compound; space group; case; functional; remark; result
orthorhombic In₂TeS(110); Pmn2₁, no. 31; 15.6 Å film; DFT (r2SCAN); -; theoretical smallest direct gap 1.470 eV
triclinic La₅B₂N₄O₂; P-1, no. 2; Cl substituting for O (Cl_O), 1 in 4; DFT (r2SCAN); -; "lattice constant a 3.705 Å; lattice constant b 6.575 Å; lattice constant c 9.115 Å; mean distance from the doped site to its 7 nearest neighbours 2.897 Å; change in volume per atom 3.498 %"
tetragonal Ba₈Mg; I4/mmm, no. 139; -; OFR2; doubtful: it includes the strain energy of another functional's geometry; formation energy 0.03 eV per atom
TiTa2NbC4; P4/mmm; -; DFT (r2SCAN); -; density of states within about 0.4 eV of the Fermi level 0.307 states/eV per atom